Computed values

We ran r2SCAN molecular dynamics on the recoil ejection of Br from the surface of (2×1)-reconstructed Si(100) surface with one H per dimer atom, of which 5.1 per nm² are then replaced with Br (single recoil event of 4.909 eV, outermost Br knocked outward at 0° to the surface normal, 1 Br-Si bond to the substrate, 1.18 nm² supercell at 0 K) and found that its outward normal displacement of Br at t = 16.19 fs is 0.54 Å, its outward normal displacement of Br at t = 33.79 fs is 1.04 Å, its outward normal displacement of Br at t = 53.59 fs is 1.51 Å, its outward normal displacement of Br at t = 79.99 fs is 2.00 Å and its outward normal displacement of Br at t = 117.39 fs is 2.52 Å.